Calculated properties

HSE06 ΔSCF on r²SCAN+rVV10 geometries run on OH-terminated amorphous InGaZnO4 (6.9 OH nm⁻²), C atom (bonded to 3 H and N; C-N 1.46 Å) of intact adsorbed ZrCp(NMe2)3, 0.86 nm⁻² coverage (remark: its lab check passed, but had no case like this; one small patch, and a learned potential made the glass; the surface is metastable, as it has a lower form; at best metastable, as a reacted form is lower) finished: C 1s core ionization energy (relative to the vacuum level of the surface with no adsorbate, calibrated using one experimental peak) = 289.61 eV
r²SCAN+rVV10 run on Pt substitution at Mo paired with a neighbouring H adatom, free-standing 2D 2H-MoS2 (remark: such values missed their lab check) finished: trap level Et − Ev (0/−1) = 1.34 eV, trap depth Ec − Et (0/−1) = 0.42 eV, (0/-1) charge transition level relative to the vacuum level = -4.82 eV
r²SCAN+rVV10 on r²SCAN geometries run on an extra Bi atom in fluorosilicate glass (SiOF) with 7% F, charge 0, mean over cells (remark: not checked against measurements; the glass is a bond-switching model; charge or spin leaves the guest in some cells) finished: barrier to diffuse 10 Å from its lowest-energy site = 1.96 eV
PBEsol on HSE06 geometries run on monoclinic HfO2, nearest-neighbor N_O–N_O pair, charge -1, spin 1/2, on the O site with 4 Hf at a mean 2.20 Å and the O site with 4 Hf at a mean 2.20 Å, about Ci symmetry, nucleus: Hf with 6 O at 2.06 to 2.27 Å and 1 N at 2.23 Å, 2.23 Å from the atom with the most spin, mean of 2 alike (remark: this charge is never the stable one) finished: Voronoi atomic spin population ρ = 0.012 electrons
PBEsol on r²SCAN geometries run on W in Im-3m, Li_W at the (112) CTB (remark: not checked against measurements; the reference site may not be converged) finished: E_seg at the site nearest the fault plane, negative for binding = 0.245 eV, segregation energy at the lowest-energy site near the fault (negative = bound) = -0.176 eV
r²SCAN-D4//ωB97X-D3(BJ) run on gas-phase dissociative ionization e⁻ + HfCl4(NMe3) → HfCl4 + NMe3⁺ + 2 e⁻ (remark: not checked against measurements) finished: thermochemical threshold Eth(0 K) = 8.45 eV
PBE0-D3(BJ)//ωB97X-D3(BJ) run on gas-phase dissociative ionization e⁻ + MgCl(OEt) → MgCl⁺ + OEt + 2 e⁻ (remark: not checked against measurements; a structure keeps a stray imaginary mode) finished: thermochemical threshold Eth(0 K) = 11.54 eV
transition-state theory on optB88-vdW//r²SCAN+rVV10 run on amorphous SiO2 with 4.1 OH per nm², reaction O-H* + MoO2Br2 → O-MoO2Br* + HBr at a full inhibitor layer of acetic acid (bound by AcOH + OH* → C2H3O2* + H2O; 3.4 per nm²), 1.45 nm² cell, gas at 10 Pa (remark: not checked against measurements; one patch of a glass that a learned potential made; the slab has a lower form; with estimated vibrations) finished: Arrhenius activation energy of the reaction from the adsorbed state at 400 °C = 1.53 eV, log10 of the rate constant from the adsorbed state in s⁻¹ at 400 °C = 1.8, log10 of the rate constant of the reverse reaction in s⁻¹ at 400 °C = 4.4, kB T² d ln k_des/dT for the gaseous product at 400 °C = 0.29 eV, log10 of the desorption rate constant of the gaseous product in s⁻¹ at 400 °C = 12.6, decadic logarithm of the reaction probability per incident molecule at 400 °C = -9.5
transition-state theory on optB88-vdW//r²SCAN+rVV10 run on amorphous MoO3, OH coverage 4.1 nm⁻² (native MoOx model), reaction HfCpCl3 → Hf(C5H5)Cl2* + Cl* (HfCpCl3 = trichloro(cyclopentadienyl)hafnium), in-plane cell area 1.46 nm², pressure of the gas 10 Pa (remark: r2SCAN+rVV10 missed its lab check on sticking probabilities; from a constrained structure, not a true saddle; one patch of a glass that a learned potential made; the product can fall back, so it assumes a further step that takes 1 s; with estimated vibrations) finished: log10 of the site-normalized net reaction rate in s⁻¹ at 150 °C, with competing channels neglected = -2.0, log10 of the site-normalized net reaction rate in s⁻¹ at 250 °C, with competing channels neglected = -4.5, log10 of the site-normalized net reaction rate in s⁻¹ at 350 °C, with competing channels neglected = -6.2, log10 of the site-normalized net reaction rate in s⁻¹ at 450 °C, with competing channels neglected = -7.4
transition-state theory on optB88-vdW//r²SCAN+rVV10 run on clean Cu(111) surface, reaction [C4H9O3P]H* + Hf(MeCp)2Me(OMe) → [C4H9O3P]Hf(MeCp)2(OMe)* + CH4 (Hf(MeCp)2Me(OMe) = methoxo(methyl)bis(methylcyclopentadienyl)hafnium) at a full inhibitor layer of butylphosphonic acid (bound by BuPO3H2 → PC4H10O3* + ½ H2; 5.4 per nm²), in-plane cell area 1.48 nm², pressure of the gas 10 Pa (remark: not checked against measurements; from a constrained structure, not a true saddle; the final products' energy is unknown; with estimated vibrations) finished: log10 of the site-normalized net reaction rate in s⁻¹ at 150 °C, with competing channels neglected = -52.4, log10 of the site-normalized net reaction rate in s⁻¹ at 250 °C, with competing channels neglected = -42.8, log10 of the site-normalized net reaction rate in s⁻¹ at 350 °C, with competing channels neglected = -36.3
ωB97M-V/SMD//B3LYP-D4 run on aqueous Si-O scission with the H3PO4/H3O⁺ pair as the etchant (SiF3-OSiH3 cluster for SiO2), 3 additional explicit water molecules, 1 M preassociated etchant, associative pathway (remark: this method missed its lab check) finished: relative electronic energy of the pre-reactive complex (separated reactants set to zero) = -34.8 kJ mol⁻¹, electronic energy ΔE of the first TS (formation of the silicon-oxygen bond) with the isolated reactants as zero = -24.6 kJ mol⁻¹, electronic energy of INT1 (adduct) relative to the isolated reactants = -46.9 kJ mol⁻¹, Eel(TS2, H transfer) − Eel(separated reactants) = -12.1 kJ mol⁻¹, INT2 (adduct) electronic energy relative to infinitely separated reactants = -15.8 kJ mol⁻¹, electronic energy of the product complex relative to the isolated reactants = -36.5 kJ mol⁻¹
HSE06 ΔSCF on r²SCAN geometries run on a-In-Zn-O (cation ratio In:Zn = 1:5), Zn atom (neighbours O at 1.98, 2.01 and 2.02 Å; H at 1.69 Å; nearest metal Zn at 2.79 Å; 1.68 Å from the defect) at an O vacancy holding one H (charge -1; as H on metal; the missing O was bonded to 4 Zn; nearest metals Zn at 1.8 Å, Zn at 1.9 Å, Zn at 2.1 Å, Zn at 2.7 Å and Zn at 3.1 Å) (remark: not checked against measurements; a learned potential made the glass; it may ionize in a larger cell; metals trap two of the electrons, and in HSE06 such forms are almost never as stable as charge +1; without the cell's charged background, about 0.2 eV higher per unit of positive charge) finished: core-electron binding energy shift ΔCEBE of Zn 2p from the Zn mean in the defect-free film = 0.64 eV
RPBE//rev-vdW-DF2 run on CH3CHO surface species on a RuAl(100) slab with aluminum termination (remark: the same calculation in rev-vdW-DF2 missed its lab check on binding energies) finished: harmonic ΔG_ads at 200 °C, 10 Pa = 0.29 eV, harmonic ΔG_ads at 300 °C, 10 Pa = 0.56 eV, harmonic ΔG_ads at 400 °C, 10 Pa = 0.82 eV
HSE06 + Boltzmann transport with a constant mean free path run on Ni2HfGa in Fm-3m, r2SCAN structure (remark: the same calculation in r2SCAN missed its lab check; the mean Hall coefficient's sign depends on the scattering that is assumed) finished: ordinary Hall effect (OHE) coefficient at 295 K (weak field, negative for electrons) = 0.166 ×10⁻¹⁰ m³/C
rev-vdW-DF2 run on SiHF2* ⟶ SiHF* + F* at the Si-terminated (011) facet of IrSi (lattice constants b < a < c) (remark: the saddle has no imaginary mode on a rigid slab; the barrier may be far too high, as the path may not begin at the reactant's lowest pose) finished: stretched F-Si bond length in the TS geometry (bond breaking) = 1.91 angstrom, net Bader charge of the adsorbate at the transition state = 0.08 e, ZPE correction to the forward barrier = 0.01 eV
rev-vdW-DF2//r²SCAN+rVV10 run on AlN(0001) with 75% of the surface Al atoms terminated by NH2 and 25% by NH3, after replacement of 3.0 NH2/nm² with Br, 1.00 nm² surface cell (remark: a rebuilt layer, which a real surface needn't reach; the polar slab has an unscreened field) finished: vacuum level shift relative to the unmodified surface, referenced to the electrostatic potential deep in the slab = 1.56 eV